splitting of the Si–N linkage of Si(OSiH₃)₂(NH₂)-NHSiH₃ (a molecular model of silicon oxynitride) by the OH⁻ anion in aqueous media, 1 M etchant, 3 more waters treated explicitly, associative channel by LC-ωPBE-D3(BJ)/SMD//B3LYP-D4 (remark: this method missed its lab check; the change with temperature is unreliable; probably overstates the barrier, as another protonated group would leave first; ωB97M-V's Si-N barriers are far below those from measured etch rates) => log10 of the reaction rate per bond in 1/s from the Eyring equation at 80 °C with 1 M etchant 2.9
Ge–Ge bond cleavage in Ge(GeH₃)(SiH₃)(OH)-GeH₃ (SiGe cluster model) by H2O in aqueous solution, neat H₂O, direct path not via an adduct, 3 added explicit H₂O by LC-ωPBE-D3(BJ)/SMD//B3LYP-D4 (remark: this method missed its lab check; the change with temperature is unreliable; ωB97M-V's barriers for Ge and SiGe are far above those from measured etch rates) => common logarithm of the transition-state theory (TST) rate per bond per second in pure water at 80 °C -11.8, common logarithm of the transition-state theory (TST) rate per bond per second in pure water at 160 °C -8.8
Ge-Ge bond cleavage by HF in the germanium cluster model GeF₃-GeH₃ in water, 1 M etchant, 3 more waters treated explicitly, associative channel by LC-ωPBE-D3(BJ)/SMD//B3LYP-D4 (remark: this method missed its lab check; the change with temperature is unreliable; ωB97M-V's barriers for Ge and SiGe are far above those from measured etch rates) => log10 of the reaction rate per bond in 1/s from the Eyring equation at 80 °C with 1 M etchant -16.5
aqueous SiF₃-OSi(OH)₃ + HF₂⁻ reaction (Si–O cleavage, SiO₂ cluster model), 1 M etchant, 3 more waters treated explicitly, associative channel by DLPNO-CCSD(T)/CBS//B3LYP-D4 plus ωB97M-V/SMD solvation (remark: this method missed its lab check; the change with temperature is unreliable) => log10 of the reaction rate per bond in 1/s from the Eyring equation at 80 °C with 1 M etchant 8.7
Si–Si cleavage step in silicon wet etching by aqueous HF₂⁻ with NH₄⁺ (cluster model Si(OH)₃-SiH₃), 3 more waters included explicitly, 1 mol dm⁻³ etchant with its components already associated, proceeds associatively by LC-ωPBE-D3(BJ)/SMD//B3LYP-D4 (remark: this method missed its lab check; the change with temperature is unreliable) => log10 of the reaction rate per bond in 1/s from the Eyring equation at 80 °C with the preassociated etchant complex at 1 M -3.4
the aqueous cleavage of the Zr-N bond of Zr(OH)3-NHZr(OH)3 (a cluster model of the oxidised surface of a nitride of Zr) by F⁻, 3 further explicit waters, etchant at 1 mol/L, a path on which the metal first binds the new group by ωB97M-V/C-PCM//B3LYP-D4 (remark: this method missed its lab check; the change with temperature is unreliable; the metal has fewer neighbors than in many solids, so may react far more easily than its film; the metal may hold too few waters; ωB97M-V's barriers on metals are below measured ones; forms with a further bridge, which can be much lower, were left out) => log10 of the reaction rate per bond in 1/s from the Eyring equation at 80 °C with 1 M etchant 2.8
aqueous reaction Zn(OH)(H₂O)₂-OZn(OH)(H₂O)₂ + NH₃ (Zn-O scission, cluster model of In, Ga, Zn or Sn oxide, e.g. IGZO, ITO), 3 additional explicit H₂O, etchant at 1 mol L⁻¹, path starting with binding of the new group at the metal center by PBE0-D3(BJ)/SMD//B3LYP-D4 (remark: this method missed its lab check; the change with temperature is unreliable; the metal has fewer neighbors than in many solids, so may react far more easily than its film; the metal may hold too few waters; ωB97M-V's barriers on metals are below measured ones; forms with a further bridge, which can be much lower, were left out) => log10 of the reaction rate per bond in 1/s from the Eyring equation at 80 °C with 1 M etchant 7.1
splitting of the germanium model compound GeF₃-GeH₃ at the Ge-Ge bond by the OH⁻ anion in water, 1 M etchant, 3 more waters treated explicitly, associative channel by ωB97M-V/C-PCM//B3LYP-D4 (remark: this method missed its lab check; the change with temperature is unreliable; ωB97M-V's barriers for Ge and SiGe are far above those from measured etch rates) => log10 of the reaction rate per bond in 1/s from the Eyring equation at 80 °C with 1 M etchant -6.3
splitting of the silicon model compound SiF₃-SiH₃ at the Si-Si bond by the HF₂⁻ anion in water, 1 M etchant, 3 more waters treated explicitly, associative channel by LC-ωPBE-D3(BJ)/SMD//B3LYP-D4 (remark: this method missed its lab check; the change with temperature is unreliable) => log10 of the reaction rate per bond in 1/s from the Eyring equation at 80 °C with 1 M etchant 1.3
the aqueous cleavage of the Si-Si bond of SiH2(SiH3)-SiH3 (a cluster model of silicon) by acid hydrolysis with H3O⁺, 3 further explicit waters, etchant at 1 mol/L, direct path with no adduct by PBE0-D3(BJ)/SMD//B3LYP-D4 (remark: this method missed its lab check; the change with temperature is unreliable; probably too high, as the hydronium must stay beside the bond) => log10 of the reaction rate per bond in 1/s from the Eyring equation at 80 °C with 1 M etchant -14.5, log10 of the reaction rate per bond in 1/s from the Eyring equation at 160 °C with 1 M etchant -11.2
aqueous cleavage of the Ge-F bond of Ge(OH)3-F by H2O2 (keeping its O-O bond), 1 M etchant, 3 more waters treated explicitly, associative channel by PBE0-D3(BJ)/SMD//B3LYP-D4 (remark: this method missed its lab check; the change with temperature is unreliable) => log10 of the reaction rate per bond in 1/s from the Eyring equation at 80 °C with 1 M etchant 3.8
aqueous Si(OSiH₃)(OH)F-OSiH₃ + HF₂⁻ reaction (Si–O cleavage, SiO₂ cluster model), 1 M etchant, 3 more waters treated explicitly, associative channel by DLPNO-CCSD(T)/CBS//B3LYP-D4 plus ωB97M-V/SMD solvation (remark: this method missed its lab check; the change with temperature is unreliable) => log10 of the reaction rate per bond in 1/s from the Eyring equation at 80 °C with 1 M etchant 3.8
breaking of the Si-N bond by F⁻(aq) in silicon nitride modeled as the cluster Si(NH₂)₂F-NHSiH₃, 1 M etchant, 2 more waters treated explicitly, associative channel by r²SCAN-D4/SMD//B3LYP-D4 (remark: this method missed its lab check; the change with temperature is unreliable; ωB97M-V's Si-N barriers are far below those from measured etch rates) => log10 of the reaction rate per bond in 1/s from the Eyring equation at 80 °C with 1 M etchant 1.1
aqueous oxidation of the Si-H bond of Si(OSiH3)3-H (a cluster model of silicon's native oxide) by HOCl, extra explicit H2O: 3, etchant: 1 mol/L, reaction type: multistep oxidation by PBE0-D3(BJ)/SMD//B3LYP-D4 (remark: this method missed its lab check; the change with temperature is unreliable) => log10 of the reaction rate per bond in 1/s from the Eyring equation at 80 °C with 1 M etchant -3.9
reaction of H₂SO₄ with SiF₃–OSi(OH)₃ (model compound for SiO₂) that cleaves the Si–O linkage in aqueous solution, 3 more waters included explicitly, 1 mol dm⁻³ etchant with its components already associated, proceeds associatively by PBE0-D3(BJ)/SMD//B3LYP-D4 (remark: this method missed its lab check; the change with temperature is unreliable) => log10 of the reaction rate per bond in 1/s from the Eyring equation at 80 °C with the preassociated etchant complex at 1 M 1.5, log10 of the reaction rate per bond in 1/s from the Eyring equation at 160 °C with the preassociated etchant complex at 1 M 1.5
the aqueous cleavage of the Si-O bond of Si(OH)-O at a bridgehead of the cage Si(OSiH2O)3SiH (a cluster model of SiO2) by HF, 3 further explicit waters, etchant at 1 mol/L, associative path by ωB97M-V/C-PCM//B3LYP-D4 (remark: this method missed its lab check; the change with temperature is unreliable) => log10 of the reaction rate per bond in 1/s from the Eyring equation at 80 °C with 1 M etchant 1.3
aqueous B(OH)₂-OSi(OH)₃ + H2O reaction with H₂SO₄ assistance (B-O cleavage, borosilicate glass cluster model), 3 more waters included explicitly, 1 mol dm⁻³ etchant with its components already associated, proceeds associatively by LC-ωPBE-D3(BJ)/SMD//B3LYP-D4 (remark: this method missed its lab check; the change with temperature is unreliable) => log10 of the reaction rate per bond in 1/s from the Eyring equation at 80 °C with the preassociated etchant complex at 1 M 3.1, log10 of the reaction rate per bond in 1/s from the Eyring equation at 160 °C with the preassociated etchant complex at 1 M 2.9
F⁻-induced Zr–O bond scission in the ZrO₂ model cluster Zr(OH)₂F-OZr(OH)₃ in water, 3 additional explicit H₂O, etchant at 1 mol L⁻¹, path starting with binding of the new group at the metal center by ωB97M-V/C-PCM//B3LYP-D4 (remark: this method missed its lab check; the change with temperature is unreliable; the metal has fewer neighbors than in many solids, so may react far more easily than its film; the metal may hold too few waters; ωB97M-V's barriers on metals are below measured ones; forms with a further bridge, which can be much lower, were left out) => log10 of the reaction rate per bond in 1/s from the Eyring equation at 80 °C with 1 M etchant 2.6
Si–Si bond cleavage by HF in water at the (100)-like SiHF-Si edge site of the H-terminated Si10 cage cluster, 1 M etchant, 3 more waters treated explicitly, associative channel by LC-ωPBE-D3(BJ)/SMD//B3LYP-D4 (remark: this method missed its lab check; the change with temperature is unreliable; B3LYP-D4 and ωB97M-V disagree, so the saddle may be misplaced) => log10 of the reaction rate per bond in 1/s from the Eyring equation at 80 °C with 1 M etchant -1.4
aqueous Si(OH)₃-OSiF₃ + OH⁻ reaction (Si–O cleavage, SiO₂ cluster model), 1 M etchant, 3 more waters treated explicitly, associative channel by PBE0-D3(BJ)/SMD//B3LYP-D4 (remark: this method missed its lab check; the change with temperature is unreliable) => log10 of the reaction rate per bond in 1/s from the Eyring equation at 80 °C with 1 M etchant 4.3
reaction of GeH₃-H with F⁻ in water that breaks the Ge–H bond, direct reaction in 1 M etchant without forming an adduct, 3 extra explicit solvent waters by r²SCAN-D4/SMD//B3LYP-D4 (remark: this method missed its lab check; the change with temperature is unreliable; ωB97M-V's barriers for Ge and SiGe are far above those from measured etch rates) => log10 of the reaction rate per bond in 1/s from the Eyring equation at 80 °C with 1 M etchant -10.8
H₃O⁺-assisted Si–O bond cleavage by HF in the low-k organosilicate cluster model Si(CH₃)₃-OSiH₃ in aqueous solution, 1 M pre-complexed etchant, +3 explicit H2O, direct reaction, no adduct formed by PBE0-D3(BJ)/SMD//B3LYP-D4 (remark: this method missed its lab check; the change with temperature is unreliable) => log10 of the reaction rate per bond in 1/s from the Eyring equation at 80 °C with the preassociated etchant complex at 1 M -1.4
cleavage of the Si–Br bond in the SiH₂(SiH₃)–Br cluster model of halogen-etched silicon by OH⁻ in aqueous solution, direct reaction in 1 M etchant without forming an adduct, 3 extra explicit solvent waters by ωB97M-V/C-PCM//B3LYP-D4 (remark: this method missed its lab check; the change with temperature is unreliable; rough, as its top isn't a saddle) => log10 of the reaction rate per bond in 1/s from the Eyring equation at 80 °C with 1 M etchant 6.2
aqueous Si-N bond rupture in the Si(OSiH₃)₃-NHSiH₃ cluster model of Si oxynitride with HF and H₃O⁺ as co-reactants, 3 more waters included explicitly, 1 mol dm⁻³ etchant with its components already associated, proceeds associatively by PBE0-D3(BJ)/SMD//B3LYP-D4 (remark: this method missed its lab check; the change with temperature is unreliable; ωB97M-V's Si-N barriers are far below those from measured etch rates) => log10 of the reaction rate per bond in 1/s from the Eyring equation at 80 °C with the preassociated etchant complex at 1 M 4.9
aqueous cleavage of the Si-O bond of Si(CH(CH3)2)(OH)2-OSiH3 (a cluster model of a low-k film or a silane's monolayer) by HF, 1 M etchant, 3 more waters treated explicitly, associative channel by PBE0-D3(BJ)/SMD//B3LYP-D4 (remark: this method missed its lab check; the change with temperature is unreliable) => log10 of the reaction rate per bond in 1/s from the Eyring equation at 80 °C with 1 M etchant 1.0
low-k OSG Si-C hydrolysis (aqueous, ethylenediamine-assisted, cluster model Si(OSiH₃)₃-CH₃), 1 M etchant, 3 more waters treated explicitly, associative channel by PBE0-D3(BJ)/SMD//B3LYP-D4 (remark: this method missed its lab check; the change with temperature is unreliable) => log10 of the reaction rate per bond in 1/s from the Eyring equation at 80 °C with 1 M etchant -11.5
Cl⁻-induced Ga–O bond scission in the Ga₂O₃ model cluster Ga(OH)₂(H₂O)-OGa(OH)₂(H₂O) in water, 3 additional explicit H₂O, etchant at 1 mol L⁻¹, path starting with binding of the new group at the metal center by ωB97M-V/C-PCM//B3LYP-D4 (remark: this method missed its lab check; the change with temperature is unreliable; the metal has fewer neighbors than in many solids, so may react far more easily than its film; the metal may hold too few waters; ωB97M-V's barriers on metals are below measured ones; forms with a further bridge, which can be much lower, were left out) => log10 of the reaction rate per bond in 1/s from the Eyring equation at 80 °C with 1 M etchant 9.9
aqueous cleavage of the Si-Si bond of Si(OSiH3)(SiH3)2-SiH3 (a cluster model of silicon under its native oxide) by F⁻, 1 M etchant, 3 more waters treated explicitly, associative channel by ωB97M-V/C-PCM//B3LYP-D4 (remark: this method missed its lab check; the change with temperature is unreliable) => log10 of the reaction rate per bond in 1/s from the Eyring equation at 80 °C with 1 M etchant -1.1
attack of OH⁻ on Si(OH)₂F-CH₂SiH₃ (a cluster representing SiC or SiCO) with Si–C cleavage in water, 1 M etchant, 3 more waters treated explicitly, associative channel by LC-ωPBE-D3(BJ)/SMD//B3LYP-D4 (remark: this method missed its lab check; the change with temperature is unreliable) => log10 of the reaction rate per bond in 1/s from the Eyring equation at 80 °C with 1 M etchant -6.1
aqueous-phase OH⁻ attack cleaving the Ge–N linkage of the Ge(OH)₃-NH₂ cluster representing an oxidized germanium nitride surface, 1 M etchant, 3 more waters treated explicitly, associative channel by r²SCAN-D4/SMD//B3LYP-D4 (remark: this method missed its lab check; the change with temperature is unreliable) => log10 of the reaction rate per bond in 1/s from the Eyring equation at 80 °C with 1 M etchant 8.5
the aqueous cleavage of the Si-H bond of Si(OSiH3)(SiH3)2-H (a cluster model of silicon's native oxide) by water, 3 further explicit waters, in pure water, associative path by LC-ωPBE-D3(BJ)/SMD//B3LYP-D4 (remark: this method missed its lab check; the change with temperature is unreliable) => common logarithm of the transition-state theory (TST) rate per bond per second in pure water at 80 °C -2.4, common logarithm of the transition-state theory (TST) rate per bond per second in pure water at 160 °C -1.1
aqueous-phase Si-H cleavage reaction between HF and the Si(GeH₃)F₂-H cluster representing SiGe, 1 M etchant, 3 more waters treated explicitly, associative channel by DLPNO-CCSD(T)/CBS//B3LYP-D4 plus ωB97M-V/SMD solvation (remark: this method missed its lab check; the change with temperature is unreliable) => log10 of the reaction rate per bond in 1/s from the Eyring equation at 80 °C with 1 M etchant 2.3